Computed values

Task: estimate the PBE result for GeZrSnS$_{6}$ (space group #156) (lattice fixed to that of HfZrSnS$_{6}$).
Answer: D(E) averaged from about 0.2 eV below to about 0.2 eV above E$_{F}$ 0.554 states/eV per atom

Q: What does PBE give for t-HfO$_{2}$ (+2% uniaxial deformation along [001])?
A: The strain energy is 3.544 meV atom⁻¹ and the uniaxial stress σ (positive in tension) is 4.898 GPa.

Q: What does HSE06@PBE give for In$_{5}$AlP$_{6}$ (space group #115) (-1.2% uniaxial deformation along [001])?
A: The calculated E$_{g}$ (direct) is 1.478 eV.

Task: estimate the PBE0@PBE result for PdSeO4 (space group C2/c).
Answer: calculated band gap E$_{g}$ 3.9 eV

Task: estimate the PBE result for HfZr3O8 (space group P-4m2) (+1.6% uniaxial strain along [110]).
Answer: average electron effective mass 0.87 m₀

Q: What does PBE give for AgCrSe$_{2}$ (space group #160) ((0001)-plane biaxial strain: -0.5%)?
A: The largest local magnetic moment (spin contribution) is 2.823 μB, the strain energy is 0.297 meV atom⁻¹ and the avg. in-plane stress (+ = tension) is -0.444 GPa.
Experiment gives unstrained AgCrSe2 (R3m) an ordered moment of 2.55 μB (for Cr, powder neutron diffraction).

Q: What does PBEsol give for Li$_{4}$CaMgSi$_{2}$ (space group #160) ((0001)-plane biaxial strain: -2%)?
A: The average volume per atom is 18 Å³ per atom.

Task: estimate the PBE result for In$_{2}$AlGaN$_{4}$ (space group #6).
Answer: a 5.859 angstrom, cell length b 3.363 angstrom, cell parameter along the c axis 10.98 angstrom, density ρ 5.869 g/cc, average nearest-neighbour interatomic distance 1.995 angstrom and conventional unit cell angle β 90.16 deg

Q: What does r²SCAN give for CuAuO$_{2}$ (space group #166) (under 4 GPa pressure)?
A: The average volume per atom is 11 Å³ per atom.

Q: What does PBE+D3(BJ) give for SiC$_{7}$ (space group #215)?
A: The formation energy from the elements is 0.4 eV per atom.

Q: What does HSE03 give for CaMnAsBi (space group #139) ((001)-plane biaxial strain: +1.5%) (remark: doubtful: the step to a band edge, which was taken from another method's bands, may not hold here)?
A: The calculated E$_{g}$ (direct) is 0.338 eV.

Task: estimate the PBE result for NaCuO (space group #216).
Answer: minimum optical phonon frequency ω$_{min}$ at the Γ point (imaginary modes negative) -96.85 cm⁻¹